## AuSnSb in P4/nmm
r²SCAN results
volumetric mass density: 9.340 g/cc
average nearest-neighbor distance: 2.925 Å

## RbK2P in P4/mmm, ordering with P4/mmm symmetry, 33% of pairs unlike
r²SCAN results
volumetric mass density: 1.641 g/cc
average nearest-neighbor distance: 3.508 Å

## AgCu2Ga5 in Cm
r²SCAN results
volumetric mass density: 7.733 g/cc
average nearest-neighbor distance: 2.644 Å
lattice parameter a: 8.697 Å
b-axis length: 2.859 Å
c: 10.29 Å
β (conventional cell): 101.7 deg

## AgNCO in Cm
r²SCAN+D3(BJ) results
volumetric mass density: 4.511 g/cc
average nearest-neighbor distance: 1.438 Å
lattice parameter a: 6.774 Å
b-axis length: 11.94 Å
c: 5.606 Å
β (conventional cell): 103.2 deg

## AlTa3 in Immm
r²SCAN results
volumetric mass density: 13.43 g/cc
average nearest-neighbor distance: 2.816 Å
lattice parameter a: 3.570 Å
b-axis length: 4.489 Å
c: 8.796 Å
mean first-shell distance at the Ta site: 2.992 Å

## HfSnPt2Te8 in P2/m
r²SCAN+rVV10 results
volumetric mass density: 8.143 g/cc
average nearest-neighbor distance: 2.755 Å
lattice parameter a: 6.961 Å
b-axis length: 4.050 Å
c: 12.36 Å
β (conventional cell): 90.70 deg

## Sc4Cu3Pd in Cmmm
r²SCAN results
volumetric mass density: 5.731 g/cc
average nearest-neighbor distance: 2.812 Å
lattice parameter a: 6.519 Å
b-axis length: 13.01 Å
c: 3.258 Å
average Cu-site bond length (8 nearest neighbors): 2.815 Å

## Pd8Mn in I4/mmm, spins alternating (110) planes
PBEsol results
volumetric mass density: 11.59 g/cc
average nearest-neighbor distance: 2.707 Å